Calculated properties

Crystal	Case	Functional	Remark	Result
freestanding HfO2 membrane with (101) faces and 8 cation layers, derived from the polar oIII polymorph (Pca2_1)	polarization axis c, -1.5% applied biaxial strain, 1 OH⁻ bound to the positively poled surface and as many H⁺ to the negatively poled one per 35 Å² cell	r²SCAN+rVV10	not checked against measurements	mean cation–O bond length for 2-coordinate O on the positively polarized surface 2.01 Å; avg. Bader charge of O (CN = 2, +P surface) -1.27 e; mean cation–O bond length for 3-coordinate O on the positively polarized surface 2.15 Å; avg. Bader charge of O (CN = 3, +P surface) -1.32 e; average bond length of OH coordinated to 2 cations on the positively polarized surface 2.20 Å; mean q_Bader of OH bound to 2 cations (P+ surface) -0.69 e
freestanding (001)-oriented monoclinic ZrO2 (P21/c) thin film with a thickness of 6 cation layers	clean film held at +1.5% biaxial lattice strain	r²SCAN+rVV10	not checked against measurements	mean cation–O bond length for 2-coordinate O at the surface 2.05 Å; mean QTAIM charge of surface O with 2 nearest-neighbour cations -1.28 e; mean cation–O bond length for 3-coordinate O at the surface 2.07 Å; mean QTAIM charge of surface O with 3 nearest-neighbour cations -1.29 e; mean cation–O bond length for 4-coordinate O at the surface 2.28 Å; mean QTAIM charge of surface O with 4 nearest-neighbour cations -1.38 e
a free-standing (111) film of 2 cation layers cut from non-polar orthorhombic (Pbcn) Hf0.5Zr0.5O2	indexed on a 4.9 × 5.7 × 5.2 Å cell, Hf and Zr in alternate planes, bare	r²SCAN+rVV10	not checked against measurements; the film left that phase as it relaxed, and what it became depends on the search	mean cation–O bond length for 2-coordinate O at the surface 2.00 Å; mean QTAIM charge of surface O with 2 nearest-neighbour cations -1.27 e; mean cation–O bond length for 3-coordinate O at the surface 2.14 Å; mean QTAIM charge of surface O with 3 nearest-neighbour cations -1.32 e; mean cation–O bond length for 4-coordinate O at the surface 2.21 Å; mean QTAIM charge of surface O with 4 nearest-neighbour cations -1.33 e